compound, symmetry, case, functional, remark, result
amorphous SiO2 with 4.1 OH/nm², -, "reaction O-H* + O-Si(nPr)(OMe)2* → (O)2Si(nPr)(OMe)* + MeOH (later ligand exchange; following O-H* + Si(nPr)(OMe)3 → O-Si(nPr)(OMe)2* + MeOH; the grafted Si is bonded to one O of the surface), lateral cell area of 1.45 nm²", r²SCAN+rVV10, one patch of a glass that a learned potential made; the saddle covers only part of the step, QTAIM (Bader) charge of the reacting Si atom at the transition state 3.22 e
Bi adatom defect in free-standing monolayer InSe, -, -, r²SCAN+rVV10, not checked against measurements, binding energy of the free neutral atom to the sheet (positive if bound) 0.28 eV
the gas-phase reaction SiH3OH → SiH2O + H2, -, -, rev-vdW-DF2//PBE0-D3(BJ), the same calculation in ωB97M-V missed its lab check on main-group barriers, ΔH‡_298 (single step) 240.5 kJ mol⁻¹
the reaction SiFI3* → SiI3* + F* on Co/Si-terminated CoSi(100), -, -, rev-vdW-DF2, not checked against measurements, Δ_rE for separately adsorbed species 0.20 eV
α-Al2O3, R-3c, "Sn on Al's site, charge +1, no free-carrier scattering, 1e20 defects/cm³, averaged over directions", HSE06 (partly with r²SCAN force constants) + T-matrix and Boltzmann transport, the same calculation in r2SCAN missed its lab check on dopants that give free carriers, "κ_L (300 K, defect mass perturbation only) 28.8 W/m·K"
cleavage of the In–O bond by NH3 in water for the In(OH)2(H2O)-OIn(OH)2(H2O) cluster model of In2O3, -, "3 additional explicit water molecules, 1 M etchant, pathway in which the metal first binds the incoming group", ωB97M-V/SMD//B3LYP-D4, "this method missed its lab check; the change with temperature is unreliable; the metal has fewer neighbors than in many solids, so may react far more easily than its film; the metal may hold too few waters; ωB97M-V's barriers on metals are below measured ones; forms with a further bridge, which can be much lower, were left out", Gibbs free energy barrier at 80 °C (largest rise from the reactants or any preceding minimum) 44.7 kJ mol⁻¹; log10(k_Eyring/s⁻¹) per bond at 80 °C with 1 mol/L etchant 6.3
gaseous VS2, -, name: vanadium disulfide, B2GP-PLYP-D3(BJ)//ωB97X-D3(BJ), not checked against measurements; the double hybrid and the other functionals disagree; spin-contaminated, ionization energy without geometry relaxation 9.46 eV
amorphous Ga-Zn oxide (Ga:Zn = 1:2), -, "O atom (neighbours Zn at 1.89 Å (which has 3 O), Zn at 2.00 Å (4 O), Zn at 2.05 Å (5 O), Zn at 2.08 Å (5 O); 2.73 Å from the defect) at an O vacancy (charge +1; the missing O was bonded to 1 Ga and 3 Zn; nearest metals Zn at 1.6 Å, Zn at 1.9 Å, Zn at 2.2 Å, Ga at 3.2 Å and Zn at 3.2 Å)", LAK on r²SCAN geometries, not checked against measurements; a learned potential made the glass; this form is never the stable one in HSE06, ¹⁷O a_iso -59.8 MHz; ¹⁷O hyperfine principal value (smallest in magnitude) -47.4 MHz; ¹⁷O hyperfine coupling A_yy (intermediate-magnitude principal value) -47.5 MHz; principal ¹⁷O hyperfine coupling constant of largest magnitude -84.7 MHz
adlayer of iPr-dad on Ni(111), -, "1.32 nm² cell, iPr-dad: 1,4-diisopropyl-1,4-diazabutadiene", rev-vdW-DF2, "a forced packing, past saturation", WF at 3.0 per nm² 3.36 eV; average net Bader charge on each adsorbate at 3.0 nm^-2 -0.55 e
Ne + Sc system (two neutral atoms in free space), -, "lowest electronic state found, head-on collision, vs. center-of-mass energy", scalar-relativistic MP2, not checked against measurements, classical turning point at 1000 eV 0.3944 Å; classical turning point at 3000 eV 0.2409 Å
amorphous InGaZnO4, -, "Ga atom (bonded to 5 O; 3.27 Å from the defect) at an O vacancy holding two H (charge 0; as two H on metals; the missing O was bonded to 3 In and 1 Zn; nearest metals In at 2.1 Å, In at 2.3 Å, Zn at 2.3 Å, In at 2.4 Å and Zn at 2.9 Å)", LAK on r²SCAN geometries, such values missed their lab check; a learned potential made the glass; includes a lasting rearrangement of the glass, C_Q(⁷¹Ga) -21.5 MHz
the reaction CH3NCH2* → CH2NCH2* + H* on Mo/N-terminated β-Mo2N(001), -, -, r²SCAN+rVV10//rev-vdW-DF2, not checked against measurements; the program warned about an electronic state, Δ_rE for separately adsorbed species -0.15 eV
the aqueous cleavage of the Si-N bond of Si(OH)F2-NHSiH3 (a cluster model of silicon nitride) by F⁻, -, "3 further explicit waters, etchant at 1 mol/L, associative path", DLPNO-CCSD(T)/CBS//B3LYP-D4 plus ωB97M-V/SMD solvation, this method missed its lab check; the change with temperature is unreliable; ωB97M-V's Si-N barriers are far below those from measured etch rates, log10(k_Eyring/s⁻¹) per bond at 80 °C with 1 mol/L etchant 2.5
reaction BC* → B* + C* on Si-terminated IrSi(011) (axes b < a < c), -, -, rev-vdW-DF2, this method missed its lab check; the surface itself rearranges, forward activation barrier from the adsorbed reactant 1.56 eV
reaction FeI(CO)2(g) → Fe(CO)2(g) + I(g), -, -, PBE0-D3(BJ)//ωB97X-D3(BJ), not checked against measurements, ΔE_diss(0 K) 3.09 eV
hexagonal Os, P63/mmc, "freestanding [2-1-10]-oriented nanowire, 0.63 nm in diameter,, 6 atoms/cell, 300 K, I ∥ wire axis", PBEsol on rescaled r²SCAN geometries, not checked against measurements, "ballistic Landauer conductance 5.52 G₀; specific ballistic conductance G_b/A 1.40 ×10¹⁵ S/m²; ballistic conductance per area normalized to the bulk value 1.18; bulk-normalized conductivity (CRTA, same τ as bulk) 0.516"
a-InGaZnO (In:Ga:Zn = 4:2:3), -, "Zn atom (bonded to 4 O at 1.91 to 2.08 Å), quenched sample no. 4, free of defects", HSE06 on r²SCAN geometries, such values missed their lab check; a learned potential made the glass, ⁶⁷Zn NMR quadrupolar coupling parameter C_Q -20.9 MHz
amorphous Si4O5N2, -, "one N2 molecule, at one cell's lowest site, centred 3.17 Å from the nearest atom of the undisturbed glass, closest contact N to O 3.05 Å, at rest", r²SCAN+rVV10, a learned potential made the glass, maximum guest harmonic frequency in the frozen-host approximation 2490 cm⁻¹; 2nd highest harmonic vibrational wavenumber of the guest in the rigid glass 120 cm⁻¹; harmonic vibrational frequency of the guest's 3rd highest mode with the glass atoms frozen 110 cm⁻¹; 4th highest harmonic vibrational wavenumber of the guest in the rigid glass 90 cm⁻¹; 5th highest harmonic vibrational wavenumber of the guest in the rigid glass 80 cm⁻¹; 6th highest harmonic vibrational wavenumber of the guest in the rigid glass 50 cm⁻¹
interstitial H in a non-crystalline In-Ga-Zn mixed oxide (In:Ga:Zn = 1:3:6 by moles of metal), -, "defect charge -1, H bridging two Zn at 1.64 and 1.69 Å, H to nearest O 2.72 Å", DFT (r2SCAN), a learned potential made the glass; this method's wavenumbers just missed their lab check, largest harmonic wavenumber of the hydrogen vibrations 1513 cm⁻¹; net Bader charge of H -0.42 e
Y2Ni3Si5, Ibam, "r2SCAN structure, axes c < a < b", r²SCAN+SOC + Boltzmann transport with a constant mean free path, not checked against measurements, transverse orbital magnetoresistance ratio averaged over three axes for field times mean free path of 100 T nm 4.3 %; transverse orbital magnetoresistance ratio averaged over three axes for field times mean free path of 1000 T nm 95 %; ordinary (orbital) longitudinal magnetoresistance averaged over three axes at a field–mean-free-path product of 100 T nm 1.9 %; ordinary (orbital) longitudinal magnetoresistance averaged over three axes at a field–mean-free-path product of 1000 T nm 33 %
MgCp2 adsorbed on amorphous Si3N4 with 4.3 NH2 and 4.3 NH per nm², -, "coverage 0.86 per nm², intact", r²SCAN+rVV10, "not checked against measurements; partly dissociated, with a bond stretched by over 18%; one small patch, and a learned potential made the glass; the surface is metastable, as it has a lower form", "energy of adsorption, negative when adsorption is favorable -1.24 eV"
alpha-W, -, r2SCAN-relaxed structure, hybrid DFT (HSE06), -, "resistivity–mean free path product, constant-λ approximation 9.96 ×10⁻¹⁶ Ω m²"
wurtzite CoO(0001) with 5.7 bridging OH per nm² (a model of native cobalt oxide), -, "inhibitor layer of acetic acid (bound by AcOH + OH* → C2H3O2* + H2O), slab cell with a surface area of 1.40 nm²", optB88-vdW//r²SCAN+rVV10, r2SCAN+rVV10 missed its lab check on layers' densities and losses; this method nearly closes the oxide's gap, reaction energy per molecule for raising the grafting density from 4.3 to 5 nm⁻² -1.10 eV; reaction energy per molecule for raising the grafting density from 5 to 5.7 nm⁻² -1.00 eV
"model native oxide of Mo: a-MoO3, 4.1 OH nm⁻²", -, "MoO2Cl2 adsorbed on a full inhibitor layer of butanethiol (bound by BuSH + OH* → C4H9S* + H2O; 4.1 per nm²), cell footprint 1.46 nm², gas pressure set to 10 Pa", transition-state theory on r²SCAN+rVV10, not checked against measurements; one patch of a glass that a learned potential made; with estimated vibrations, "base-10 logarithm of the equilibrium fractional coverage of the intact adsorbate at 400 °C, without reactions -8.8"
"bare Si(100), with buckled dimers (p(2×2))", -, "reaction BCl3 → BCl2* + Cl*, 1.18 nm² cell, gas at 10 Pa", transition-state theory on HSE06-D3(BJ)//r²SCAN+rVV10, "r2SCAN+rVV10 missed its lab check on sticking probabilities; no saddle was found; the product can fall back, so it assumes a further step that takes 1 s", "log10 of the site-normalised net rate (s⁻¹) at 150 °C, parallel reactions not considered 4.4; log10 of the site-normalised net rate (s⁻¹) at 250 °C, parallel reactions not considered 4.3; log10 of the site-normalised net rate (s⁻¹) at 350 °C, parallel reactions not considered 4.3; log10 of the site-normalised net rate (s⁻¹) at 450 °C, parallel reactions not considered 4.0"
Al(C2H5)2I* → Al(C2H5)I* + C2H5* on Al-terminated θ-CuAl2(001), -, -, rev-vdW-DF2, this method missed its lab check, forward activation barrier from the adsorbed reactant 0.28 eV; energy of the activated complex relative to the reactant in the gas phase -1.28 eV
TS1 for Si–O cleavage by HF in the SiO2 cluster model Si(OSiH3)F2-OSiH3 in aqueous solution, -, "3 further explicit waters, etchant at 1 mol/L, associative path; at this point: Si-F forms and 2 H transfers", ωB97M-V/SMD//B3LYP-D4, -, bond order (Wiberg) of the Si–O linkage to the departing fragment 0.73; net atomic charge of the silicon centre from intrinsic atomic orbitals 2.02 e; leaving O atom charge (IAO) -1.01 e; WBI of the forming Si–F bond 0.17
Ti self-diffusion along the (10-11)[1-210] symmetric tilt grain boundary in hcp Ti, -, -, RPBE, the same calculation in r2SCAN missed its lab check, total activation energy for diffusion along [1-210] 1.59 eV; total activation energy for diffusion along [10-1-2] 2.44 eV
"amorphous Si3N4 surface with 4.3 NH2 and 4.3 NH groups per nm², as against an amorphous SiO2 surface with 4.1 OH groups per nm²", -, "initial uptake of MoO2Br2 with no inhibitor, partial pressure of the precursor: 10 Pa", transition-state theory on rev-vdW-DF2//r²SCAN+rVV10 (no better than guessing on published processes), "this method missed its lab check on sticking probabilities; first steps on ideal surfaces, not a film's selectivity; one patch of a glass that a learned potential made; the limits are for a further step that takes 1 s or no time; the slab has a lower form; this approach missed its lab check on selectivity", lower bound on log₁₀(r_Si3N4/r_SiO2) at 250 °C 3.4; lower bound on log₁₀(r_Si3N4/r_SiO2) at 400 °C 3.7; lower bound on log₁₀(r_Si3N4/r_SiO2) at 550 °C 3.6; upper limit of log10 of the uptake rate on Si3N4 over that on SiO2 at 250 °C 6.5; upper limit of log10 of the uptake rate on Si3N4 over that on SiO2 at 400 °C 6.1; upper limit of log10 of the uptake rate on Si3N4 over that on SiO2 at 550 °C 5.6
"wz-AlN:Be,Sn with 4.17% Be and 4.17% Sn as percentages of all cation sites", -, "unstressed, disorder represented by a single Al44Be2Sn2N48 quasirandom cell", hybrid DFT (HSE06), -, stiffened longitudinal acoustic velocity along c 10.68 km/s
free-standing monolayer 1H-WSe2 with O in place of one Se of the upper face, -, "in-plane supercell, number of atoms = 81", HSE06+rVV10 on r²SCAN+rVV10 geometries, -, highest filled level relative to the vacuum (upper face) -5.61 eV; lowest empty level relative to the vacuum (upper face) -3.57 eV
wurtzite GaN, -, substitutional C on the N site (CN), hybrid DFT (HSE06), -, "minimum C–Ga interatomic distance in charge state +1 1.99 Å; distance of the C atom from the lattice site, charge +1 0.06 Å; minimum C–Ga interatomic distance in charge state 0 1.96 Å; distance of the C atom from the lattice site, charge 0 0.05 Å; minimum C–Ga interatomic distance in charge state -1 1.92 Å; distance of the C atom from the lattice site, charge -1 0.00 Å"